Simulation summary

| compound | case | functional | remark | median energy of its other sites above the most stable [eV] |
|---|---|---|---|---|
| an extra O atom in amorphous VN | begun with parallel moments, mean over cells | PBEsol on a learned potential's geometries | a learned potential made the glass; too high, as those sites weren't relaxed in DFT | 3.06 |